Calculations on NbTmO4 (space group C2/c) (at 600 K) with r²SCAN yield a percentage ratio of third-order to harmonic forces under classical thermal sampling of 20, a percent 4-phonon contribution to τ⁻¹ of heat-carrying phonons of 14 and a coherences' conductivity κC as a percentage of total lattice thermal conductivity of 22. Calculations on GaFeNd3S7 (space group P63) (at 300 K) with r²SCAN yield a percentage ratio of third-order to harmonic forces under classical thermal sampling of 19, a percent 4-phonon contribution to τ⁻¹ of heat-carrying phonons of 16 and a coherences' conductivity κC as a percentage of total lattice thermal conductivity of 32.